Calculated properties

| Formula | Symmetry | Case | Method | Result | experiment |
|---|---|---|---|---|---|
| La2ScAlO6 | R-3 | (11-20) surface, 11.2 Å film | DFT (PBE) | theoretical band gap E_g 3.8 eV | - |
| L10 NiPt(110) | - | 3.8 Å thin film | DFT (PBE) | work function Φ 5.1 eV | - |
| α-TiO | - | - | DFT (PBEsol) | E_f -2.7 eV per atom | formation enthalpy = -542.7 kJ/mol (monoclinic, 298 K) |
| hafnon (HfSiO4) | - | (110) surface, 7.0 Å thin film | DFT-LDA | ionization energy 8.1 eV | - |
| TlGaTe2 | I4/mcm | (101) surface, 5.3 Å film | DFT (PBEsol) | average nearest-neighbor distance ⟨d_NN⟩ 2.787 Å; geometric slab thickness excluding atomic radii 3.239 Å; min. internuclear distance 2.637 Å | - |
| In5Ga2AlSb8 | Amm2 | Mg substituting for Ga, 1 in 4 | DFT (PBE) | energy of substitution 0.1 eV | - |
| W3Zr2HfN6 | P3, #143 | - | DFT (PBEsol) | V/N 11 Å3/atom | - |
| ordered Sn0.25Ge0.125Si0.625 | Pm, #6 | Al_Ge, 1 in every 4 substituted | DFT (PBEsol) | theoretical widest gap in the density of states around E_F 0.228 eV; theoretical gap between the highest occupied and lowest unoccupied levels 0.000 eV | - |